Calculated properties

Formula; Symmetry; Case; Theory; Result
ScFe4As2; P42/mnm; -; MGGAC; magnetic moment per atom 1.4 μB per atom
Ti6Bi2P; -; thin (10-10)-oriented layer, about 12 Å thick (on the ordered crystal's own axes), with Ta for the outermost Ti; PBEsol; N(E) within ~0.2 eV of E_F 0.819 states/eV per atom